Computed values

melt-quenched amorphous Hf$_{0.51}$Al$_{0.49}$O$_{1.41}$N$_{0.23}$ / r2SCAN+rVV10 (remark: a learned potential made the glass) / mass density: 7.09 g/cm^3
amorphous Nb60Hf33Te7 oxide / r2SCAN+rVV10 (remark: a learned potential made the glass) / mass density: 5.909 g/cm^3 / Young's modulus: 88.613 GPa / average number of nearest neighbors per cation: 5.783 / average bond length: 2.015 Å / formation energy E$_{f}$: -3.009 eV/atom
melt-quenched amorphous SiO$_{2}$-Al$_{2}$O$_{3}$-K$_{2}$O (molar ratio 70.1:16.9:13) / r2SCAN+rVV10 (remark: a learned potential made the glass) / mass density: 2.298 g/cm^3 / Young's modulus: 52.734 GPa / average number of nearest neighbors per cation: 4.679 / average bond length: 2.070 Å / formation energy E$_{f}$: -2.973 eV/atom
melt-quenched amorphous As$_{50}$Se$_{10}$Te$_{40}$ / r2SCAN+rVV10 (remark: a learned potential made the glass) / mass density: 5.24 g/cm^3